Simulation summary

According to DFT (PBE), ZrTiCS(11-20) in R3m (10.0-Å-thick slab) has a work function of 3.43 eV.
According to r2SCAN meta-GGA, a Co(Ru) center in orthorhombic RuB2 (substitution level 1/8) has an average DOS within approximately ±0.4 eV of the Fermi level of 0.282 states/eV per atom.
At the DFT-LDA level, RuAuGe2(100) in Pmn2_1 (5.5-Å-thick slab) shows an average DOS within approximately ±0.2 eV of the Fermi level of 0.558 states/eV per atom.
According to WC, a sheet of HfZrSe4 in C2/m (1 layer) has an electron affinity of 5.18 eV.
According to DFT (PBE), MgCdPI in P3m1 (under -1% of biaxial strain in the (0001) plane (on the ordered crystal's own axes)) has a lattice parameter a of 4.302 Å and a unit cell dimension c of 8.186 Å.
At the r2SCAN meta-GGA level, beta-Si3N4(0001) in P6_3/m (4.4-Å-thick slab) shows an electron affinity of 4.39 eV. Experimentally, Si3N4 (amorphous) has an electron affinity of 2.1 eV.
At the PBE+D3(BJ) level, a Bi(Se) center (next to 3 Mo) in ordered W0.25Mo0.75S1.25Se0.75 in Pm (substitution level 1/6) shows a lattice parameter a of 5.538 Å, a unit-cell parameter b of 3.204 Å, a unit cell dimension c of 12.60 Å, an average nearest-neighbor distance at the 3-coordinate dopant site of 2.873 Å and an atomic volume change ΔΩ/Ω0 of 2.003 %.
At the DFT (PBE) level, a Ga(Si) center in ordered Ge0.5Si0.5O2 in P2_1/c (substitution level 1/6) shows a lattice parameter a of 5.216 Å, a unit-cell parameter b of 4.395 Å, a unit cell dimension c of 5.220 Å, an average nearest-neighbor distance at the 6-coordinate dopant site of 1.960 Å and an atomic volume change ΔΩ/Ω0 of 2.517 %.
According to PBE+D3(BJ), a Ge(In) center in ordered In0.25Ga0.75Se0.5S0.5 in P3m1 (substitution level 1/4) has an energy of substitution of 1.35 eV.
At the DFT-LDA level, a neutral Pt(Se) center in a sheet of PtSe2 (36-atom cell, Se-rich growth conditions) (remark: doubtful: it includes the strain energy of another functional's geometry) shows an E_form of 3.12 eV.
At the DFT (PBEsol) level, a neutral V(P) center in ordered Ga0.5Al0.5P0.5Sb0.5 in R3m (supercell size: 28 atoms, reference: pure elements) (remark: doubtful: it includes the strain energy of another functional's geometry) shows an E_form of 2.97 eV.
According to PET-OMat-S (machine-learned potential), Mn2HgS3 in Imm2 has a bulk modulus B of 55 GPa.